Within r2SCAN, In at the coincidence interface of Mo(110) with N-terminated TiN(111) (substituting for Mo 2.9 Å from the interface plane, one solute atom per 0.98 nm², matched at 14:13 surface cells, rotated by 0.8°, TiN strained by 0.2% and -2.7%) (remark: not checked against measurements; an idealized interface, with no sites tried inside the TiN) is found to have an E_seg vs. substitutional solute in bulk Mo (E_seg < 0: segregation favored) of -0.27 eV.

As at the bcc Mo Σ5 (310)[001] symmetric tilt GB (solute on the Mo site 2.1 Å away from the interface plane, boundary area of 0.78 nm² per solute atom) was studied in r2SCAN (remark: this method missed its lab check), where its E_seg vs. substitutional solute in bulk Mo (E_seg < 0: segregation favored) equals -0.45 eV.

Cu at the Mo/TaN coincidence phase boundary, (110) plane of Mo against the N-terminated (0001) plane of WC-type TaN (one impurity atom per 1.05 nm², near-coincidence match of 15:14 surface cells, in-plane rotation 0.4°, misfit accommodated by straining TaN 1.4% and -0.7%) was studied in RPBE (remark: not checked against measurements; an idealized interface, with no sites tried inside the TaN), where its solute binding energy at the most stable site relative to a substitutional site in bulk Mo, negative if bound equals -0.38 eV.

Within r2SCAN, Ag at the coincidence interface of Mo(110) with Ru(0001) (substituting for Mo 1.2 Å from the interface plane, one solute atom per 1.05 nm², matched at 15:16 surface cells, rotated by 24.7°, Ru strained by 3% and 0.9%) (remark: not checked against measurements; an idealized interface, with no sites tried inside the Ru) is found to have an E_seg vs. substitutional solute in bulk Mo (E_seg < 0: segregation favored) of -0.48 eV.

Within PBEsol, the Zr atom at the Mo/Ta coincidence interface with Mo(110) ∥ bcc Ta(110) (solute coverage 1 atom per 0.63 nm², 9:8 coincidence cell, 19.5° rotation, Ta strained 1.1% and 1.1%) (remark: not checked against measurements; an idealized interface, with no sites tried inside the Ta; an atom of the conductor has entered the other material) is found to have a solute binding energy at the most stable site relative to a substitutional site in bulk Mo, negative if bound of 0.11 eV.

Ag solute at the CSL-matched Mo(110)‖Ti(0001) interface (solute coverage 1 atom per 1.05 nm², 15:14 coincidence cell, 0.4° rotation, Ti strained 1.4% and -0.6%) was studied in r2SCAN (remark: not checked against measurements; an idealized interface, with no sites tried inside the Ti; the partner has distorted; a lower, rearranged form isn't counted), where its solute binding energy at the most stable site relative to a substitutional site in bulk Mo, negative if bound equals -0.72 eV.